## amorphous indium gallium zinc oxide with an atomic ratio of In:Ga:Zn = 2:1:1, In atom (bonded to 6 O; 3.48 Å from the defect) at an O vacancy (charge +2; the missing O was bonded to 2 In and 1 Ga; nearest metals In at 2.0 Å, In at 2.3 Å, Ga at 2.5 Å, In at 3.1 Å and In at 3.4 Å)
LAK on r²SCAN geometries results
remark: such values missed their lab check, which had only other elements; a learned potential made the glass; includes a lasting rearrangement of the glass
indium-115 quadrupolar coupling C_Q: 94 MHz

## amorphous In-Ga-Zn oxide (In:Ga:Zn = 3:1:1), In atom (bonded to 5 O at 2.10 to 2.17 Å), defect-free, quenched sample 5
HSE06 on r²SCAN geometries results
remark: such values missed their lab check, which had only other elements; a learned potential made the glass
indium-115 quadrupolar coupling C_Q: 216 MHz

## amorphous indium gallium zinc oxide with an atomic ratio of In:Ga:Zn = 4:1:1, In atom (bonded to 6 O; 2.79 Å from the defect) at interstitial H (charge +1; as a hydroxyl; nearest metals Ga at 2.7 Å, Ga at 2.7 Å, In at 2.8 Å, In at 2.8 Å and In at 3.0 Å)
LAK on r²SCAN geometries results
remark: such values missed their lab check, which had only other elements; a learned potential made the glass
indium-115 quadrupolar coupling C_Q: 236 MHz

## a-InZnO (In:Zn = 5:1), In atom (neighbours O at 2.13, 2.15, 2.16, 2.18, 2.25 and 2.26 Å; nearest metal In at 3.20 Å; 2.8 Å from the defect) at interstitial H (charge +1; as a hydroxyl; nearest metals In at 2.6 Å, In at 2.7 Å, In at 2.8 Å, In at 2.9 Å and In at 3.0 Å)
LAK on r²SCAN geometries results
remark: such values missed their lab check, which had only other elements; a learned potential made the glass
indium-115 quadrupolar coupling C_Q: -70 MHz
quadrupolar asymmetry parameter ηQ: 0.77

## a-InZnO (In:Zn = 2:1), In atom (bonded to 5 O; 2.43 Å from the defect) at an O vacancy (charge +2; the missing O was bonded to 3 In and 1 Zn; nearest metals Zn at 2.1 Å, In at 2.4 Å, In at 2.5 Å, In at 3.0 Å and Zn at 3.7 Å)
HSE06 on r²SCAN geometries results
remark: such values missed their lab check, which had only other elements; a learned potential made the glass; includes a lasting rearrangement of the glass
indium-115 quadrupolar coupling C_Q: 317 MHz

## amorphous indium gallium zinc oxide with an atomic ratio of In:Ga:Zn = 2:1:3, In atom (neighbours O at 2.18, 2.22, 2.22, 2.25 and 2.44 Å; H at 1.79 Å; nearest metal Zn at 3.00 Å; 1.79 Å from the defect) at an O vacancy holding one H (charge -1; as H on metal; the missing O was bonded to 3 In; nearest metals In at 2.1 Å, In at 2.6 Å, In at 2.6 Å, Ga at 2.6 Å and Ga at 3.1 Å)
HSE06 on r²SCAN geometries results
remark: such values missed their lab check, which had only other elements; a learned potential made the glass; the structure isn't a minimum in HSE06; it may ionize in a larger cell; metals trap two of the electrons, and in HSE06 such forms are almost never as stable as charge +1
indium-115 quadrupolar coupling C_Q: -323 MHz
quadrupolar asymmetry parameter ηQ: 0.54

## amorphous In2O3, In atom (bonded to 6 O; 3.62 Å from the defect) at two interstitial H from a split H2 (charge 0; as one H on metal and a hydroxyl; the metals nearest to either H are In at 1.9 Å, In at 2.1 Å, In at 2.6 Å, In at 2.6 Å and In at 3.1 Å)
HSE06 on r²SCAN geometries results
remark: such values missed their lab check, which had only other elements; a learned potential made the glass; includes a lasting rearrangement of the glass
indium-115 quadrupolar coupling C_Q: -117 MHz

## a-InGaO (In:Ga = 1:2), In atom (bonded to 5 O; to 6 O without the defect; 2.30 Å from the defect) at an O vacancy (charge +2; the missing O was bonded to 3 In and 1 Ga; nearest metals In at 2.3 Å, In at 2.3 Å, Ga at 2.5 Å, In at 2.9 Å and Ga at 3.6 Å)
DFT (r2SCAN) results
remark: such values missed their lab check, which had only other elements; a learned potential made the glass; includes a lasting rearrangement of the glass
indium-115 quadrupolar coupling C_Q: 387 MHz
quadrupolar asymmetry parameter ηQ: 0.21

## a-InGaO (In:Ga = 1:5), In atom (bonded to 6 O at 2.10 to 2.43 Å), pristine structure from quench run 7
HSE06 on r²SCAN geometries results
remark: such values missed their lab check, which had only other elements; a learned potential made the glass
indium-115 quadrupolar coupling C_Q: 221 MHz

## amorphous indium gallium zinc oxide with an atomic ratio of In:Ga:Zn = 2:3:1, In atom (bonded to 5 O; 3.96 Å from the defect) at an O vacancy holding one H (charge +1; as H on metal; the missing O was bonded to 3 In and 1 Ga; nearest metals In at 2.3 Å, In at 2.4 Å, Ga at 2.4 Å, In at 2.5 Å and Ga at 2.8 Å)
DFT (r2SCAN) results
remark: such values missed their lab check, which had only other elements; a learned potential made the glass
indium-115 quadrupolar coupling C_Q: 189 MHz
quadrupolar asymmetry parameter ηQ: 0.66

## a-InGaO (In:Ga = 2:1), In atom (bonded to 6 O; 3.92 Å from the defect) at an O vacancy holding two H (charge 0; as two H on metals; the missing O was bonded to 1 In and 2 Ga; nearest metals Ga at 2.0 Å, Ga at 2.1 Å, In at 2.4 Å, In at 2.9 Å and Ga at 3.6 Å)
HSE06 on r²SCAN geometries results
remark: such values missed their lab check, which had only other elements; a learned potential made the glass; the sign means little, as η is near 1
indium-115 quadrupolar coupling C_Q: -138 MHz

## amorphous indium gallium zinc oxide with an atomic ratio of In:Ga:Zn = 1:1:4, In atom (bonded to 5 O; to 6 O without the defect; 2.44 Å from the defect) at an O vacancy (charge +2; the missing O was bonded to 1 In and 3 Zn; nearest metals Zn at 1.8 Å, Zn at 2.0 Å, Zn at 2.2 Å, In at 2.4 Å and Ga at 3.5 Å)
LAK on r²SCAN geometries results
remark: such values missed their lab check, which had only other elements; a learned potential made the glass
indium-115 quadrupolar coupling C_Q: -245 MHz

## amorphous In-Ga oxide (In:Ga = 3:1), In atom (bonded to 5 O at 2.05 to 2.18 Å), defect-free, quenched sample 5
DFT (r2SCAN) results
remark: such values missed their lab check, which had only other elements; a learned potential made the glass; the sign means little, as η is near 1
indium-115 quadrupolar coupling C_Q: 114 MHz
quadrupolar asymmetry parameter ηQ: 0.99

## amorphous In-Ga-Zn oxide (In:Ga:Zn = 2:1:2), In atom (bonded to 5 O; 3.36 Å from the defect) at interstitial H (charge -1; as a hydroxyl; nearest metals Zn at 2.5 Å, In at 2.7 Å, In at 2.8 Å, In at 3.0 Å and Zn at 3.1 Å)
DFT (r2SCAN) results
remark: such values missed their lab check, which had only other elements; a learned potential made the glass; metals trap two of the electrons, and in HSE06 such forms are almost never as stable as charge +1; includes a lasting rearrangement of the glass
indium-115 quadrupolar coupling C_Q: -67 MHz
quadrupolar asymmetry parameter ηQ: 0.69

## amorphous indium gallium zinc oxide with an atomic ratio of In:Ga:Zn = 1:1:2, In atom (bonded to 4 O at 2.06 to 2.16 Å), pristine structure from quench run 8
DFT (r2SCAN) results
remark: such values missed their lab check, which had only other elements; a learned potential made the glass
indium-115 quadrupolar coupling C_Q: -251 MHz
quadrupolar asymmetry parameter ηQ: 0.89

## amorphous indium gallium zinc oxide with an atomic ratio of In:Ga:Zn = 5:1:3, In atom (with a share of the trapped electrons; neighbours O at 2.09, 2.17, 2.28 and 2.35 Å; nearest metal In at 2.76 Å; 1.84 Å from the defect) at an O vacancy with one H 2.4 Å away (charge -1; as H on metal; the missing O was bonded to 2 In, 1 Ga and 1 Zn; the metals nearest to the vacant site are In at 1.5 Å, In at 1.8 Å, Zn at 2.6 Å, Ga at 2.9 Å and Zn at 3.7 Å)
HSE06 on r²SCAN geometries results
remark: such values missed their lab check, which had only other elements; a learned potential made the glass; it may ionize in a larger cell; metals trap two of the electrons, and in HSE06 such forms are almost never as stable as charge +1
indium-115 quadrupolar coupling C_Q: -203 MHz
quadrupolar asymmetry parameter ηQ: 0.52

## amorphous In-Zn oxide (In:Zn = 1:2), In atom (bonded to 6 O; 2.71 Å from the defect) at interstitial H (charge +1; as a hydroxyl; nearest metals In at 2.5 Å, In at 2.5 Å, In at 2.6 Å, In at 2.7 Å and In at 3.5 Å)
DFT (r2SCAN) results
remark: such values missed their lab check, which had only other elements; a learned potential made the glass; includes a lasting rearrangement of the glass; the sign means little, as η is near 1
indium-115 quadrupolar coupling C_Q: 150 MHz
quadrupolar asymmetry parameter ηQ: 0.96

## amorphous indium gallium zinc oxide with an atomic ratio of In:Ga:Zn = 10:1:1, In atom (bonded to 5 O at 2.11 to 2.17 Å), pristine structure from quench run 6
DFT (r2SCAN) results
remark: such values missed their lab check, which had only other elements; a learned potential made the glass
indium-115 quadrupolar coupling C_Q: 251 MHz
quadrupolar asymmetry parameter ηQ: 0.25

## amorphous indium gallium zinc oxide with an atomic ratio of In:Ga:Zn = 3:2:1, In atom (bonded to 6 O; 3.94 Å from the defect) at interstitial H (charge -1; as a hydroxyl; nearest metals Ga at 2.3 Å, Ga at 2.5 Å, In at 2.6 Å, In at 3.1 Å and In at 3.2 Å)
DFT (r2SCAN) results
remark: such values missed their lab check, which had only other elements; a learned potential made the glass; metals trap two of the electrons, and in HSE06 such forms are almost never as stable as charge +1; includes a lasting rearrangement of the glass
indium-115 quadrupolar coupling C_Q: -186 MHz
quadrupolar asymmetry parameter ηQ: 0.82

## amorphous In-Zn oxide (In:Zn = 1:5), In atom (bonded to 4 O; to 5 O without the defect; 2.40 Å from the defect) at an O vacancy holding one H (charge +1; as H on metal; the missing O was bonded to 2 In and 2 Zn; nearest metals Zn at 1.9 Å, In at 2.2 Å, In at 2.4 Å, Zn at 2.7 Å and Zn at 3.6 Å)
HSE06 on r²SCAN geometries results
remark: such values missed their lab check, which had only other elements; a learned potential made the glass
indium-115 quadrupolar coupling C_Q: -269 MHz

## amorphous indium gallium zinc oxide with an atomic ratio of In:Ga:Zn = 1:4:1, In atom (bonded to 5 O at 2.07 to 2.17 Å), pristine structure from quench run 5
DFT (r2SCAN) results
remark: such values missed their lab check, which had only other elements; a learned potential made the glass
indium-115 quadrupolar coupling C_Q: -201 MHz
quadrupolar asymmetry parameter ηQ: 0.74

## amorphous In-Ga oxide (In:Ga = 1:1), In atom (bonded to 5 O and 1 H; to 5 O without the defect; 2.29 Å from the defect) at interstitial H (charge -1; as H on metal; nearest metals Ga at 1.5 Å, In at 2.3 Å, Ga at 3.2 Å, In at 3.3 Å and Ga at 3.3 Å)
LAK on r²SCAN geometries results
remark: such values missed their lab check, which had only other elements; a learned potential made the glass; usually not the lowest form at this charge
indium-115 quadrupolar coupling C_Q: -289 MHz

## amorphous indium gallium zinc oxide with an atomic ratio of In:Ga:Zn = 5:1:6, In atom (bonded to 5 O at 2.10 to 2.35 Å), pristine structure from quench run 7
DFT (r2SCAN) results
remark: such values missed their lab check, which had only other elements; a learned potential made the glass
indium-115 quadrupolar coupling C_Q: -218 MHz
quadrupolar asymmetry parameter ηQ: 0.84

## melt-quenched amorphous InGaZnO4 (quench rate 3 K/ps), In atom (bonded to 6 O; 3.58 Å from the defect) at interstitial H (charge +1; as a hydroxyl; nearest metals Ga at 2.3 Å, Ga at 2.6 Å, In at 2.8 Å, Zn at 2.9 Å and In at 3.0 Å)
DFT (r2SCAN) results
remark: such values missed their lab check, which had only other elements; a learned potential made the glass; includes a lasting rearrangement of the glass
indium-115 quadrupolar coupling C_Q: 129 MHz
quadrupolar asymmetry parameter ηQ: 0.60

## a-InZnO (In:Zn = 1:1), In atom (with a share of the trapped electrons; neighbours O at 2.14, 2.15 and 2.20 Å; nearest metal Zn at 2.71 Å; 1.45 Å from the defect) at an O vacancy (charge 0; the missing O was bonded to 1 In and 3 Zn; nearest metals In at 1.5 Å, Zn at 1.9 Å, Zn at 2.2 Å, Zn at 2.9 Å and Zn at 3.3 Å)
DFT (r2SCAN) results
remark: such values missed their lab check, which had only other elements; a learned potential made the glass
indium-115 quadrupolar coupling C_Q: -278 MHz
quadrupolar asymmetry parameter ηQ: 0.80